First-principles data

Rh thermal ALD process [RhCl(PF3)2]2/H2O2 on Rh(111), doses: 10 Pa for 2 s then 100 Pa for 10 s, with 5 s purges | a mean-field microkinetic model on rev-vdW-DF2 (worse than guessing on published processes) (remark: this model missed its lab check; no growth of Rh; that may be false, as this functional puts deposition too far uphill) | net per-cycle Rh growth at 100 °C 0.00 atoms/nm²